When xenotime yttrium orthophosphate (gap: HSE06, wavelength: 589, thickness: 500) is calculated with an independent-particle absorption spectrum (r²SCAN, shifted to HSE06's gap), the computed optical absorption edge minus bandgap is 0.21 eV, the RI at 589 nm is 1.74 and the Δn(589 nm) is 0.076. Experimentally, YPO4 (I41/amd) has a refractive index of 1.72 and a size of the birefringence of 0.095 (xenotime, at 589 nm).

We ran an independent-particle absorption spectrum (r²SCAN, shifted to HSE06's gap) on Sr2AlO3F [P4/nmm] (gap: HSE06, wavelength: 589, thickness: 500) and found that its computed optical absorption edge minus bandgap is 0.92 eV, its RI at 589 nm is 1.75 and its Δn(589 nm) is 0.019.